KInS in P2<sub>1</sub>/m, +3% biaxial strain in the (001) plane, other dimensions held by PBEsol (remark: without LO-TO splitting) → highest Γ-point phonon frequency 216 cm-1
alpha′-Ag<sub>3</sub>In in Pm-3m, +3.38% shear strain between [001] and [110] by PBEsol (remark: without LO-TO splitting) → highest Γ-point phonon frequency 161 cm-1
ReIr<sub>3</sub> in P6<sub>3</sub>/mmc by HSE06 (remark: without LO-TO splitting) → highest Γ-point phonon frequency 194 cm-1
Ta2NbWRu2 in Cmmm, at a pressure of 20 GPa by HSEsol (remark: without LO-TO splitting) → highest Γ-point phonon frequency 282 cm-1
AgPdCuSn in I-4m2 by r2SCAN (remark: without LO-TO splitting) → highest Γ-point phonon frequency 173 cm-1
MgYScNi<sub>2</sub> in I-4m2 by r2SCAN (remark: without LO-TO splitting) → highest Γ-point phonon frequency 335 cm-1
SrHgO<sub>2</sub> in P6<sub>3</sub>/mmc by r2SCAN (remark: without LO-TO splitting) → highest Γ-point phonon frequency 723 cm-1
LaScNi<sub>2</sub>Sn<sub>2</sub> in P-3m1 by HISS (remark: without LO-TO splitting) → highest Γ-point phonon frequency 242 cm-1
AuSn<sub>2</sub>In in I-4m2 by PBEsol (remark: without LO-TO splitting) → highest Γ-point phonon frequency 129 cm-1
Li<sub>2</sub>ZnBr<sub>4</sub> in P-42m by r2SCAN (remark: without LO-TO splitting) → highest Γ-point phonon frequency 333 cm-1
TiAlCu<sub>2</sub> in P4/nmm by PBEsol (remark: without LO-TO splitting) → highest Γ-point phonon frequency 315 cm-1
AgAlS2 in P3m1 by PET-OMAD-S (machine-learned potential) (remark: without LO-TO splitting) → highest Γ-point phonon frequency 441 cm-1
Pd<sub>3</sub>Ag in Pm-3m, -2.25% biaxial strain in the (001) plane by optB88-vdW (remark: without LO-TO splitting) → highest Γ-point phonon frequency 216 cm-1
KNaPH in P3m1 by r²SCAN+D3(BJ)-ATM (remark: without LO-TO splitting) → highest Γ-point phonon frequency 2218 cm-1
MgAl<sub>2</sub>Se<sub>4</sub> in R-3m by r²SCAN+D3(BJ) (remark: without LO-TO splitting) → highest Γ-point phonon frequency 483 cm-1
NaFeO<sub>3</sub> in R-3 by r2SCAN (remark: without LO-TO splitting) → highest Γ-point phonon frequency 673 cm-1
Y<sub>3</sub>O<sub>4</sub>I in P4/mmm by MACE-MPA-0 (machine-learned potential) (remark: without LO-TO splitting) → highest Γ-point phonon frequency 543 cm-1
ordered Hg<sub>0.5</sub>Zn<sub>0.5</sub>Se in P-4m2, at 4.5 GPa by PBEsol (remark: without LO-TO splitting) → highest Γ-point phonon frequency 236 cm-1
TiPt<sub>2</sub>S<sub>2</sub>Se<sub>4</sub> in C2/m by r²SCAN+D3(BJ) (remark: without LO-TO splitting) → highest Γ-point phonon frequency 318 cm-1
Ga<sub>5</sub>AlP<sub>4</sub>Sb<sub>2</sub> in Pmm2 by r2SCAN (remark: without LO-TO splitting) → highest Γ-point phonon frequency 413 cm-1
Sr<sub>3</sub>AsP in Pmmn by PBEsol (remark: without LO-TO splitting) → highest Γ-point phonon frequency 224 cm-1
Al<sub>2</sub>CO in R-3m by r2SCAN (remark: without LO-TO splitting) → highest Γ-point phonon frequency 789 cm-1
GaAl4N2As3 in R3m, +1.5% biaxial strain in the (0001) plane by PET-MAD-S 1.6 (machine-learned potential) (remark: without LO-TO splitting) → highest Γ-point phonon frequency 733 cm-1
SrYZn<sub>2</sub>Ga<sub>2</sub> in P-3m1 by HSE06 (remark: without LO-TO splitting) → highest Γ-point phonon frequency 204 cm-1
Cu<sub>2</sub>YGaSe<sub>4</sub> in I-42m by N12 (remark: without LO-TO splitting) → highest Γ-point phonon frequency 242 cm-1
MgAgAl<sub>4</sub> in C2/m by EAM (force field) (remark: without LO-TO splitting) → highest Γ-point phonon frequency 324 cm-1
LaPb<sub>2</sub> in I4<sub>1</sub>/amd by HSE06 (remark: without LO-TO splitting) → highest Γ-point phonon frequency 130 cm-1
Ti<sub>3</sub>MgC in Pm-3m by PET-OMAD-S (machine-learned potential) (remark: without LO-TO splitting) → highest Γ-point phonon frequency 641 cm-1
antiperovskite Sr<sub>3</sub>PbO in Pm-3m, +2% biaxial strain in the (110) plane by vdW-DF2 (remark: without LO-TO splitting) → highest Γ-point phonon frequency 221 cm-1
NbRh2Al in P4/mmm by HSE06 (remark: without LO-TO splitting) → highest Γ-point phonon frequency 348 cm-1
KMgRhCl6 in P312 by PBEsol (remark: without LO-TO splitting) → highest Γ-point phonon frequency 340 cm-1
ordered Sn<sub>0.1875</sub>Si<sub>0.3125</sub>Ge<sub>0.5</sub> in R3m by PBEsol (remark: without LO-TO splitting) → highest Γ-point phonon frequency 387 cm-1